Simulation summary

HSE06 hybrid DFT gives CaPbC4N4S4 (C2, monoclinic) a calculated smallest direct gap of 3.916 eV. HSE06 hybrid DFT gives SrMgS2O8 (R-3, rhombohedral) a calculated smallest direct gap of 8.163 eV. DFT-LDA gives CsHF (C2/m) a calculated smallest direct gap of 5.653 eV. M05-2X gives InSbSeTe2 (C2/m, monoclinic) (remark: doubtful) a calculated smallest direct gap of 2.207 eV. r2SCAN+SOC predicts that In2Al3As3Sb2 (Imm2, orthorhombic) has a calculated smallest direct gap of 0.625 eV. PBEsol+D3(BJ)+SOC gives InGa4AlAs6 (P3m1, trigonal) (remark: doubtful: the gap is so narrow that the bands may be crossed or inverted) a calculated smallest direct gap of 0.038 eV. r2SCAN meta-GGA gives ordered Mg0.2Zn0.8Se (I-4m2, tetragonal) (-3% biaxial strain in the (001) plane) a calculated smallest direct gap of 2.087 eV. r2SCAN+D4 gives MgCdZn3S5 (R3m, rhombohedral) (-1% biaxial strain in the (0001) plane) a calculated smallest direct gap of 2.333 eV. HSE06 hybrid DFT gives Mg3BN3 (magnesium boron nitride) (P4/mmm, tetragonal) a calculated smallest direct gap of 1.519 eV. CAM-B3LYP gives TiSnPtS6 (P3m1, trigonal) (+1.8% shear strain between [1-100] and [11-20]) a calculated smallest direct gap of 3.710 eV. HISS gives ordered In0.4Al0.6P (Imm2, orthorhombic) (on the lattice of In2Al3As5) a calculated smallest direct gap of 2.495 eV. evGW0@r2SCAN gives Ga2S3 (gallium(III) sulfide) (Pbcn, orthorhombic) a calculated smallest direct gap of 1.929 eV. In the lab, Ga2S3 (Cc) shows a band gap of 3.4 eV.